First-principles data

Nb4CoIr3 (Pm) by r2SCAN → electronic density of states near the Fermi level (within about 0.4 eV) 0.645 states/eV per atom